Calculated properties

According to DFT-HSE06, the Naᵢ defect in a-O₀.₆Sr₀.₂Ti₀.₂ (mean of the individual site values) (remark: this method failed its lab check; a learned potential made the glass; the carrier often lies away from the defect) has a donor level (+/0) above Ev of 3.88 eV and a donor level (+/0) below Ec of 0.93 eV.